We ran HSE06+D3 on an atomically thin sheet of HgB2C8N8 (No. 164) (1 layer) and found that its VBM depth below vacuum is 10.7 eV.

We ran optB88-vdW on CoVSi(11-20) (No. 186) (7.7 Å film) and found that its density of states within about 0.2 eV of the Fermi energy is 1.058 states/eV per atom.

We ran DFT (PBEsol) on Ag5Pt(110) (No. 123) (8.0 Å film) and found that its density of states within about 0.2 eV of the Fermi energy is 0.369 states/eV per atom.

When Ti3B4 (No. 71) is calculated with MS-PBEl, the density of states within about 0.2 eV of the Fermi energy is 0.316 states/eV per atom.